Simulation summary

the reaction Ir(hfac)(CO)2* → Ir(CO)2* + hfac* on Ir(111) precovered with 6.2 CH3 per nm² (1.61 nm² cell, hfac: hexafluoroacetylacetonate) was studied in harmonic transition-state theory on rev-vdW-DF2 (remark: this method missed its lab check on clean surfaces' barriers; the barrier may be too high, as the path starts above the reactants' lowest state; may be too fast, as any rise to the separated fragments isn't counted), where its base-10 logarithm of the forward reaction rate constant in s⁻¹ at 200 °C equals -9.0, its base-10 logarithm of the forward reaction rate constant in s⁻¹ at 300 °C equals -5.2, its base-10 logarithm of the forward reaction rate constant in s⁻¹ at 400 °C equals -2.5 and its base-10 logarithm of the reaction probability per incident gas molecule at 300 °C, if not blocked by the layer equals -9.5.
the reaction Al(CH3)2Cl* → Al(CH3)2* + Cl* on Al-terminated RuAl(100) precovered with 2.5 Me-amd per nm² (1.61 nm² cell, Me-amd: N,N'-dimethylacetamidinate) was studied in harmonic transition-state theory on rev-vdW-DF2 (remark: this method missed its lab check on clean surfaces' barriers; the saddle has no imaginary mode on a rigid slab; the layer rearranges into a higher form than its reference, and a lower one may exist; may be too fast, as any rise to the separated fragments isn't counted), where its base-10 logarithm of the forward reaction rate constant in s⁻¹ at 200 °C equals 9.3, its base-10 logarithm of the forward reaction rate constant in s⁻¹ at 300 °C equals 9.9 and its base-10 logarithm of the forward reaction rate constant in s⁻¹ at 400 °C equals 10.4.
Rh–F bond scission in RhF* to give Rh* and F* on Zn-modified Rh(111) (11.9 Zn adatoms per nm²) (cell cross-section 1.01 nm^2) was studied in harmonic transition-state theory on optB88-vdW//rev-vdW-DF2 (remark: the same calculation in rev-vdW-DF2 missed its lab check on clean surfaces' barriers), where its base-10 logarithm of the forward reaction rate constant in s⁻¹ at 200 °C equals 11.0, its base-10 logarithm of the forward reaction rate constant in s⁻¹ at 300 °C equals 11.2 and its base-10 logarithm of the forward reaction rate constant in s⁻¹ at 400 °C equals 11.4.
AlH3(N(CH3)3)* → AlH2(N(CH3)3)* + H* on Mo(110) precovered with 10.7 F per nm² (cell cross-section 1.12 nm^2) was studied in harmonic transition-state theory on r2SCAN+rVV10//rev-vdW-DF2 (remark: the same calculation in rev-vdW-DF2 missed its lab check on clean surfaces' barriers; the layer rearranges into a higher form than its reference, and a lower one may exist; an adsorbed state may be short-lived; it may split as it lands; the layer has a lower arrangement that the search missed; may be too fast, as any rise to the separated fragments isn't counted), where its base-10 logarithm of the forward reaction rate constant in s⁻¹ at 200 °C equals 12.7, its base-10 logarithm of the forward reaction rate constant in s⁻¹ at 300 °C equals 12.8 and its base-10 logarithm of the forward reaction rate constant in s⁻¹ at 400 °C equals 12.9.
Within harmonic transition-state theory on RPBE//rev-vdW-DF2, the reaction CuH* → Cu* + H* on Al/Cu-terminated θ-CuAl2(101) is found to have a base-10 logarithm of the forward reaction rate constant in s⁻¹ at 200 °C of 12.4, a base-10 logarithm of the forward reaction rate constant in s⁻¹ at 300 °C of 12.5, a base-10 logarithm of the forward reaction rate constant in s⁻¹ at 400 °C of 12.6 and a log10 of the site-normalized backward rate constant in s⁻¹ at unit coverages, 300 °C of 10.8.
Within harmonic transition-state theory on RPBE//rev-vdW-DF2, the reaction Ru(CH3)Cp(CO)2* → Ru(cyclo[CCHCHCHCH])(CH3)(CO)2* + H* on Ru(0001) precovered with 10.1 O per nm² (cell cross-section 1.59 nm^2) (remark: may be too fast, as any rise to the separated fragments isn't counted; the reactant is unbound in this method, so this means little) is found to have a base-10 logarithm of the forward reaction rate constant in s⁻¹ at 200 °C of 13.0, a base-10 logarithm of the forward reaction rate constant in s⁻¹ at 300 °C of 13.1 and a base-10 logarithm of the forward reaction rate constant in s⁻¹ at 400 °C of 13.1.
the reaction TiCpCl3* + Si* → TiCpCl2* + SiCl* on Si-terminated C54-TiSi2(111) precovered with 8.8 Si per nm² (cell cross-section 1.82 nm^2) was studied in harmonic transition-state theory on rev-vdW-DF2 (remark: this method missed its lab check on clean surfaces' barriers; the saddle has no imaginary mode on a rigid slab; the surface itself rearranges; the search may have missed a lower arrangement of the layer; may be too fast, as any rise to the separated fragments isn't counted), where its log₁₀(k1/s⁻¹), forward step, per site with θ = 1 for each adsorbed reactant, T = 200 °C equals 0.3, its log₁₀(k1/s⁻¹), forward step, per site with θ = 1 for each adsorbed reactant, T = 300 °C equals 2.2 and its log₁₀(k1/s⁻¹), forward step, per site with θ = 1 for each adsorbed reactant, T = 400 °C equals 3.6.
surface decomposition of AlHF* to AlF* + H* on the Al termination of NiAl(100) was studied in harmonic transition-state theory on optB88-vdW//rev-vdW-DF2 (remark: the same calculation in rev-vdW-DF2 missed its lab check on barriers), where its base-10 logarithm of the forward reaction rate constant in s⁻¹ at 200 °C equals 9.5, its base-10 logarithm of the forward reaction rate constant in s⁻¹ at 300 °C equals 10.2, its base-10 logarithm of the forward reaction rate constant in s⁻¹ at 400 °C equals 10.6 and its log10 of the site-normalized backward rate constant in s⁻¹ at unit coverages, 300 °C equals 7.2.
surface AlH(CH3)2 splitting into AlH(CH3) and CH3, all adsorbed, on Al/Rh-terminated RhAl(110) precovered with 7.9 CH3 per nm² (cell cross-section 1.01 nm^2) was studied in harmonic transition-state theory on RPBE//rev-vdW-DF2 (remark: the surface itself rearranges; the layer rearranges into a higher form than its reference, and a lower one may exist), where its base-10 logarithm of the forward reaction rate constant in s⁻¹ at 200 °C equals -15.4, its base-10 logarithm of the forward reaction rate constant in s⁻¹ at 300 °C equals -11.0, its base-10 logarithm of the forward reaction rate constant in s⁻¹ at 400 °C equals -7.8, its log10 of the site-normalized backward rate constant in s⁻¹ at unit coverages, 300 °C equals 4.1 and its base-10 logarithm of the reaction probability per incident gas molecule at 300 °C, if not blocked by the layer equals -29.0.
the reaction Al(CH3CH(CH2)CH3)3I* → Al(CH3CH(CH2)CH3)2I* + CH3CH(CH2)CH3* on Al/Cu-terminated η2-CuAl(001) (axes b < c < a) was studied in harmonic transition-state theory on rev-vdW-DF2 (remark: this method missed its lab check on barriers; no saddle was found on the path), where its base-10 logarithm of the forward reaction rate constant in s⁻¹ at 200 °C equals 8.1, its base-10 logarithm of the forward reaction rate constant in s⁻¹ at 300 °C equals 9.2, its base-10 logarithm of the forward reaction rate constant in s⁻¹ at 400 °C equals 10.0 and its log10 of the site-normalized backward rate constant in s⁻¹ at unit coverages, 300 °C equals 1.6.
the Langmuir–Hinshelwood step MoOCl4* + Si* → MoOCl3* + SiCl* on Si-precovered (16.9 Si per nm²), Si-terminated tetragonal MoSi2(112) (cell cross-section 1.24 nm^2) was studied in harmonic transition-state theory on rev-vdW-DF2 (remark: this method missed its lab check on clean surfaces' barriers; the surface itself rearranges; the layer rearranges into a lower form than its reference; the layer has a lower arrangement that the search missed; the barrier may be too high, as the path starts above the reactants' lowest state; the barrier may be too low, as DFT didn't follow the whole path; DFT didn't follow the whole path; may be too fast, as any rise to the separated fragments isn't counted), where its log₁₀(k1/s⁻¹), forward step, per site with θ = 1 for each adsorbed reactant, T = 200 °C equals -0.3, its log₁₀(k1/s⁻¹), forward step, per site with θ = 1 for each adsorbed reactant, T = 300 °C equals 2.2 and its log₁₀(k1/s⁻¹), forward step, per site with θ = 1 for each adsorbed reactant, T = 400 °C equals 3.9.
the reaction Al(CH3)F* → AlF* + CH3* on Al-terminated Ni2Al3(10-11) was studied in harmonic transition-state theory on RPBE//rev-vdW-DF2 (remark: the barrier may be too low, as DFT didn't follow the whole path), where its base-10 logarithm of the forward reaction rate constant in s⁻¹ at 200 °C equals 7.5, its base-10 logarithm of the forward reaction rate constant in s⁻¹ at 300 °C equals 8.4, its base-10 logarithm of the forward reaction rate constant in s⁻¹ at 400 °C equals 9.1 and its log10 of the site-normalized backward rate constant in s⁻¹ at unit coverages, 300 °C equals 4.5.
the reaction NH3* + I* → NH2* + HI* on Al-terminated D023-ZrAl3(110) was studied in harmonic transition-state theory on optB88-vdW//rev-vdW-DF2 (remark: the same calculation in rev-vdW-DF2 missed its lab check on barriers), where its log₁₀(k1/s⁻¹), forward step, per site with θ = 1 for each adsorbed reactant, T = 200 °C equals -6.4, its log₁₀(k1/s⁻¹), forward step, per site with θ = 1 for each adsorbed reactant, T = 300 °C equals -3.2, its log₁₀(k1/s⁻¹), forward step, per site with θ = 1 for each adsorbed reactant, T = 400 °C equals -0.9 and its log10 of the site-normalized backward rate constant in s⁻¹ at unit coverages, 300 °C equals 4.7.
the reaction Hf(N(CH3)2)3(Cp)* → Hf(CH3NCH2)(N(CH3)2)2(Cp)* + H* on Hf/N-terminated HfN(100) was studied in harmonic transition-state theory on rev-vdW-DF2 (remark: this method missed its lab check on barriers), where its base-10 logarithm of the forward reaction rate constant in s⁻¹ at 200 °C equals 2.6, its base-10 logarithm of the forward reaction rate constant in s⁻¹ at 300 °C equals 4.4, its base-10 logarithm of the forward reaction rate constant in s⁻¹ at 400 °C equals 5.7, its log10 of the site-normalized backward rate constant in s⁻¹ at unit coverages, 300 °C equals -5.6 and its log₁₀ of the surface reaction probability per collision from the gas phase at 300 °C equals 0.0.